Computed values

We ran r²SCAN ΔSCF on r²SCAN+rVV10 geometries on a surface O atom (bonded to Si, and to C of the adsorbate; 2.1 Å below the adsorbate-free surface's top heavy atom) beside reacted acetone (inserted into a surface Si-O bond) on amorphous SiO2 with 4.1 OH groups/nm² (coverage 0.69 per nm²) (remark: its lab check passed, but had no case like this; one small patch, and a learned potential made the glass; the surface is metastable, as it has a lower form; other products may be lower) and found that its BE(O 1s) relative to E_vac of the surface prior to adsorption (single-line experimental calibration) is 538.12 eV, its oxygen 1s core-electron binding energy shift (ΔCEBE) from the same level in the substrate is -0.09 eV, its initial-state term of ΔEB(O 1s) relative to the substrate line is 0.08 eV and its core-hole screening contribution to the O 1s BE shift relative to the substrate signal is -0.17 eV.

When an O atom (bonded to 1 In and 2 Ga; 2.97 Å from the defect) (the higher in coupling of 2 such) at an O vacancy holding one H (charge +1; as H on metal; the missing O was bonded to 2 In and 1 Ga; nearest metals Ga at 1.8 Å, In at 2.2 Å, In at 3.0 Å, Ga at 3.7 Å and Ga at 3.7 Å) in am-InGaZnO4 is calculated with LAK on r²SCAN geometries (remark: such values missed their lab check; a learned potential made the glass), the C_Q(¹⁷O) is 5.80 MHz.

When WO(OH)* → WO* + OH* on Si-terminated tetragonal WSi2(112) is calculated with harmonic transition-state theory on RPBE//rev-vdW-DF2, the log10 of the rate constant of the forward reaction in s⁻¹ at 200 °C is 9.2, the log10 of the rate constant of the forward reaction in s⁻¹ at 300 °C is 9.8, the log10 of the rate constant of the forward reaction in s⁻¹ at 400 °C is 10.2 and the log10 kb (s⁻¹ per site, unit coverages) at 300 °C is 5.7.

We ran transition-state theory on rev-vdW-DF2//r²SCAN+rVV10 on the reaction O-[C3H9Si]* + HfCl4 → O-HfCl3* + [C3H9Si]Cl at a full inhibitor layer of (dimethylamino)trimethylsilane (bound by SiMe3(NMe2) + H* → SiC3H9* + C2H7N; 2.5 per nm²) on a-Si2N2O with NH2, OH and NH surface densities of 1.7, 3.4 and 3.4 nm⁻² (1.18 nm² cell, gas at 10 Pa) (remark: not checked against measurements; its edge-sharing tetrahedra may be unusually reactive; one patch of a glass that a learned potential made; the slab has a lower form; with estimated vibrations) and found that its log10 of the net turnover frequency in s⁻¹ at 150 °C, neglecting competing reactions is -21.0, its log10 of the net turnover frequency in s⁻¹ at 250 °C, neglecting competing reactions is -17.2 and its log10 of the net turnover frequency in s⁻¹ at 350 °C, neglecting competing reactions is -14.7.

We ran HSE06 on r²SCAN geometries on an O atom (neighbours Ga at 1.86 Å (which has 3 O), Zn at 2.02 Å (4 O), Zn at 2.10 Å (4 O), Zn at 2.16 Å (5 O); 3.2 Å from the defect) at an O vacancy (charge +1; the missing O was bonded to 1 Ga and 2 Zn; nearest metals Zn at 1.6 Å, Ga at 1.8 Å, Zn at 2.4 Å, Zn at 2.6 Å and Ga at 2.8 Å) in a-In–Ga–Zn–O with cation ratio In:Ga:Zn = 1:3:6 (remark: a learned potential made the glass; this form is never the stable one in HSE06) and found that its s-projected atomic spin population (PAW sphere) is 0.004 electrons and its p-orbital spin population in the atom's PAW sphere is 0.056 electrons.

When La2Li2Ge3 (#63) (r2SCAN structure, axes a < c < b) is calculated with PBEsol + Boltzmann transport with a constant mean free path (remark: the same calculation in r2SCAN missed its lab check; so anisotropic that a polycrystal's value can lie far from the mean), the apparent carrier concentration from the magnitude of the mean Hall coefficient at 295 K is 1.09 ×10²² cm⁻³ and the ratio of Hall mobility to mean free path (in nm) at 295 K is 0.852 cm² V⁻¹ s⁻¹.

We ran rev-vdW-DF2 on atomic F adlayer on Si-terminated CoSi2(111) (1.12 nm² cell) (remark: lies above a mixture of thinner and denser layers in rev-vdW-DF2) and found that its eΦ at an adsorbate coverage of 3.6 per nm² is 5.90 eV, its average Bader charge per adsorbate at a coverage of 3.6 nm⁻² is -0.85 e, its eΦ at an adsorbate coverage of 5.4 per nm² is 6.27 eV and its average Bader charge per adsorbate at a coverage of 5.4 nm⁻² is -0.84 e.

We ran r²SCAN+rVV10 on hydroxylated bixbyite In2O3(111), with 3.4 bridging OH per nm², after replacing 1.1 OH per nm² by Br (1.78 nm² cell) (remark: from a provisional projection) and found that its initial mean ICOHP of intact In–O backbonds, surface In later bonded to 1 added Br is -3.42 eV and its back-bond strength as mean ICOHP after modification, intact In–O bonds of surface In bonded to 1 added Br is -3.52 eV.

When the reaction Fe(CO)3(NH3)(g) → Fe(CO)3(g) + NH3(g) is calculated with r²SCAN-D4//ωB97X-D3(BJ) (remark: not checked against measurements), the bond cleavage energy at 0 K is 1.34 eV.

When H2S on 2×1-reconstructed Si0.5Ge0.5(100) with both atoms of each dimer capped by one Cl (coverage 0.82 per nm², intact) is calculated with HSE06-D3//r²SCAN+rVV10 (remark: not checked against measurements; one random arrangement of the alloy), the energy of adsorption, negative when adsorption is favorable is -0.19 eV.

When interstitial H in alpha-SnO (P4/nmm) (charge +1, atom: O with 1 H at 0.99 Å and 3 Sn at 2.24 to 2.34 Å, 1.0 Å from the defect) is calculated with HSE06 ΔSCF on r²SCAN geometries (remark: such values missed their lab check), the EB(O 1s) − EB(O 1s, perfect crystal) is 1.60 eV.

When the band of the N-H stretch of weakly hydrogen-bonded NH bonded to three Al (6 modes per cell) on AlN(10-10), with one F on each top Al and one H on each top N (0.9 nm² cell) is calculated with r²SCAN+rVV10, the lower end of the band's harmonic frequency range is 3355 cm⁻¹ and the upper end of the band's harmonic frequency range is 3361 cm⁻¹.

When an O atom (of a hydroxyl; neighbours Ga at 1.99 Å (which has 5 O), Zn at 2.01 Å (4 O), Zn at 2.18 Å (5 O); H at 0.979 Å; 0.98 Å from the defect) at interstitial H (charge +1; as a hydroxyl; nearest metals Zn at 2.4 Å, Ga at 2.5 Å, Zn at 2.7 Å, Zn at 2.7 Å and Zn at 2.7 Å) in a-In–Ga–Zn–O with cation ratio In:Ga:Zn = 1:1:4 (1 eV broadening, energy scale calibrated to ZnO's measured peak) is calculated with LAK with a full core hole on r²SCAN geometries (remark: not checked against measurements; a learned potential made the glass; includes a lasting rearrangement of the glass), the peak absorption cross section at the oxygen K edge (1st peak out of 2) is 1.11 Mb and the O K-edge XAS peak cross-section (peak 2 of 2) is 1.22 Mb.

When (dimethylamino)trimethylsilane adsorbed on aminated m-HfO2(001) (3.8 μ-NH2 and 3.8 μ-OH per nm²) (1.06 nm² cell) is calculated with ωB97M-V//r²SCAN+rVV10 (remark: not checked against measurements; the slab has a lower form), the E_ads of the molecule (negative = bound) is -0.77 eV.

We ran r²SCAN-D4//ωB97X-D3(BJ) on the gas-phase dissociative electron attachment e⁻ + GaCl(NEt2) → Ga(NEt2) + Cl⁻ (remark: not checked against measurements) and found that its 0 K thermochemical threshold energy is -0.90 eV.

We ran RPBE//rev-vdW-DF2 on the reaction 1/2 [IrCl3]2(g) + 3/4 N2H4(g) → Ir(s) + 3/4 N2(g) + 3 HCl(g) (remark: this method missed its lab check, putting depositions too far uphill) and found that its electronic energy of reaction is -2.13 eV, its Gibbs free energy change at 200 °C for gaseous reactants and products each at 1 bar is -4.07 eV, its Gibbs free energy change at 300 °C for gaseous reactants and products each at 1 bar is -4.40 eV and its Gibbs free energy change at 400 °C for gaseous reactants and products each at 1 bar is -4.73 eV.